Calculated properties

| crystal | space group | system | functional | result |
|---|---|---|---|---|
| Sr16UW7O40 | P1 | - | r2SCANh | calculated Eg 3.66 eV |
| InPbTeI | C2/m | (101) slab | r2SCAN+rVV10 | surface energy γ 0.29 J m-2 |